Simulation summary

Within r2SCAN, with a core hole, Ag5Ba2YS6 in C2/m is found to have a mean S 2p3/2 binding energy with a core hole of 160.92 eV and a range of the S 2p3/2 binding energies over the sites of 0.24 eV. Ag4TeSeS6 in Cm (element: S) was studied in r2SCAN, with a core hole, where its mean S 2p3/2 binding energy with a core hole equals 162.28 eV and its range of the S 2p3/2 binding energies over the sites equals 2.82 eV.